Crystal  Case  Theory  Remark  Passivation reaction energy (negative if exothermic) exchanging atoms with black P and Ge (Fermi level at mid-gap of Si0.25Ge0.75) [eV]
a Ge dangling bond (backed by two Ge and one Si) with P in place of the Ge near the interface of SiO2 on relaxed Si0.25Ge0.75(001)  0.5 Å into the Si0.25Ge0.75 from interface 2  HISS  one site in one model; not checked against measurements  -1.07